Simulation summary

| Formula | System | Functional | Remark | Energy of the transition state relative to the gas-phase reactant [eV] |
|---|---|---|---|---|
| HI(ads) → H(ads) + I(ads) on Ir(111) with 5.8 I atoms per nm² preadsorbed | slab cell with a surface area of 1.03 nm² | rev-vdW-DF2 | this method missed its lab check on clean surfaces' barriers; any barrier to entering the layer is left out | -0.68 |
| CH3CH2I* → CH3CHI* + H* on Mo(110) already carrying 5.3 × 10¹⁴ Br adatoms/cm² | slab cell with a surface area of 1.12 nm² | optB88-vdW//rev-vdW-DF2 | the same calculation in rev-vdW-DF2 missed its lab check on clean surfaces' barriers; the layer rearranges into a higher form than its reference, and a lower one may exist; the path may rise further; any barrier to entering the layer is left out; only an estimate, as no saddle converged; further bonds break past the saddle; the top lies below the separated reactants or products | -0.63 |
| reaction Ru(C2H5)Cp(CO)2* → RuCp(CO)2* + C2H5* on Ru(10-15) precovered with 4.1 C2H5 per nm² | slab cell with a surface area of 1.69 nm² | r²SCAN+rVV10//rev-vdW-DF2 | the same calculation in rev-vdW-DF2 missed its lab check on clean surfaces' barriers; any barrier to entering the layer is left out | -1.79 |
| reaction Rh(acac)(cod)* → Rh(cyclo[CH2CH2CHCHCH2CHCHCH])(acac)* + H* on Rh(211) precovered with 5.6 Al per nm² | 1.78 nm² cell, acac: acetylacetonate, cod: 1,5-cyclooctadiene | optB88-vdW//rev-vdW-DF2 | the same calculation in rev-vdW-DF2 missed its lab check on clean surfaces' barriers | -1.89 |